Computed values

We ran RPBE on L10 PdNi and found that its net magnetic moment μ is 0.55 Bohr magnetons per atom. We ran WC on the (001) surface of TiAu2 in I4/mmm (16.9 Å film) and found that its net magnetic moment μ is 0.15 Bohr magnetons per atom. We ran LDA (VWN) on a (10-10) film of Co (about 11 Å thick, with Rh for the outermost Co) and found that its net magnetic moment μ is 1.45 Bohr magnetons per atom. When a 2D form of monoclinic VSn2S3Se3 in No. 8 (2 layers thick) is calculated with PBE+D3(BJ), the net magnetic moment μ is 0.07 Bohr magnetons per atom. We ran PBE+D3(BJ) on a sheet of Fe2AsCl in P4mm (1 layer) and found that its net magnetic moment μ is 1.20 Bohr magnetons per atom. When L12 Fe3Ni is calculated with LDA, the net magnetic moment μ is 2.14 Bohr magnetons per atom. We ran WC on rutile VO2 in P42/mnm and found that its net magnetic moment μ is 0.33 Bohr magnetons per atom. As measured, Fe (Im-3m) has a saturation moment per atom of 2.22 μB (from saturation magnetisation). We ran PBE on bcc Fe in Im-3m and found that its net magnetic moment μ is 2.18 Bohr magnetons per atom. When a thin (111)-oriented layer of Ni-Ag compound NiAg3 (≈9 Å thick, Ag → Pt substitution at the outermost Ag sites) is calculated with r²SCAN, the net magnetic moment μ is 0.29 Bohr magnetons per atom. We ran vdW-DF-C09 on B1 MnO (remark: not the ground state) and found that its net magnetic moment μ is 2.25 Bohr magnetons per atom. We ran vdW-DF-cx on the (010) face of orthorhombic CrTiHfN3 (chromium titanium hafnium nitride) in No. 44 (8.6 Å slab) and found that its net magnetic moment μ is 0.39 Bohr magnetons per atom. When cubic Co-Au compound CoAu3 in No. 221 is calculated with PBE (remark: not the ground state), the net magnetic moment μ is 0.44 Bohr magnetons per atom. We ran PBE on orthorhombic W2NbVO8 (tungsten niobium vanadium oxide) in No. 35 and found that its net magnetic moment μ is 0.13 Bohr magnetons per atom. When a (110) film of Ni (about 9 Å thick) is calculated with PBE, the net magnetic moment μ is 0.67 Bohr magnetons per atom. When the (001) face of orthorhombic Mn2CoO3 (manganese cobalt oxide) in No. 71 (17.8 Å slab) is calculated with PBEsol, the net magnetic moment μ is 1.93 Bohr magnetons per atom. We ran PBE on the (100) face of rutile MoO2 (4.6 Å slab) and found that its net magnetic moment μ is 0.38 Bohr magnetons per atom.